orthorhombic perovskite SrHfO₃ (Pnma), (001) facet; r2SCAN+rVV10; surface energy 1.63 J/m²
MgHf3N4 (Pm-3m), (100) surface; DFT (r2SCAN); surface energy 1.61 J/m²
In₂SnBr₆ (P1̄), (111) facet; r2SCAN+rVV10; surface energy 0.15 J/m²
inverse Heusler Fe₂CoGa, (110) facet; DFT (r2SCAN); surface energy 1.95 J/m²
NbSe3 (P21/m), (100) surface; r2SCAN+rVV10; surface energy 0.33 J/m²
Ga₂AlAsTe₃ (Cm), (201̄) facet; r2SCAN+rVV10 (remark: may be polar); surface energy 0.58 J/m²
La₃Ru₈B₆ (Fmmm), (113) facet; DFT-PBEsol; surface energy 2.12 J/m²
Sc6Ir7Ga16 (Fm-3m), (110) surface; DFT (r2SCAN); surface energy 1.28 J/m²
La₈V₇MoO₃₂ (P1), (111) facet; DFT (r2SCAN); surface energy 0.54 J/m²
Ti3P-type La₃Ge (P4₂/n), (201) facet; DFT (r2SCAN); surface energy 0.87 J/m²
ZnTiTa2O8 (P2), (11-1) surface; DFT (r2SCAN); surface energy 1.16 J/m²
Zr₂NbGe₂ (P4/mbm), (100) facet; DFT (r2SCAN); surface energy 2.13 J/m²
Sr₃Ag₂Ga₉ (Immm), (013) facet; DFT (r2SCAN); surface energy 0.82 J/m²
Ti₂PtAl₃ (Cmmm), (010) facet; DFT (r2SCAN); surface energy 1.84 J/m²
ZnIn2Se4 (I-4), (110) surface; r2SCAN+rVV10 (remark: may be polar); surface energy 0.69 J/m²
Gd₃Pd₂In₃ (P6̄2m), (202̄1) facet; DFT (r2SCAN); surface energy 1.06 J/m²
Mn₅GeSi₂ (Amm2), (011) facet; r2SCAN+rVV10; surface energy 1.94 J/m²
CaMgPd (Pnma), (100) surface; DFT (r2SCAN); surface energy 0.90 J/m²
Y₅AuTe₄ (I4/m), (100) facet; DFT (r2SCAN); surface energy 0.72 J/m²
Ba₂₄GeSi₇O₄₀ (I4̄m2), (112) facet; DFT (r2SCAN); surface energy 1.92 J/m²
CaPtCu (Imma), (011) facet; r2SCAN+rVV10; surface energy 1.48 J/m²
Hg2Cd2ZnTe5 (C2), (30-2) surface; DFT (r2SCAN); surface energy 0.23 J/m²
Zr₂Ge (I4/mcm), (101) facet; DFT (LDA); surface energy 2.15 J/m²
Ga₄SbP₃ (I4̄2m), (211) facet; r2SCAN+rVV10; surface energy 0.97 J/m²
BiCuTe2 (P3m1), (01-12) surface; r2SCAN+rVV10; surface energy 0.39 J/m²
La₅Ge₃N (P6₃/mcm), (0001) facet; r2SCAN+rVV10; surface energy 1.10 J/m²
Ag₂ZnSiO₄ (Pc), (011) facet; DFT (r2SCAN); surface energy 0.69 J/m²
D03 LaMg₃, (110) facet; r2SCAN+rVV10; surface energy 1.02 J/m²
HfTi₂C₂ (R3̄m), (0001) facet; DFT (r2SCAN); surface energy 1.79 J/m²
TaGe₂ (P6₂22), (101̄0) facet; DFT-PBEsol; surface energy 1.82 J/m²
NaTl-type LiZn, (331) facet; DFT-PBEsol; surface energy 0.92 J/m²
zinc-blende BAs, (331) facet; r2SCAN+rVV10 (remark: may be polar); surface energy 2.11 J/m²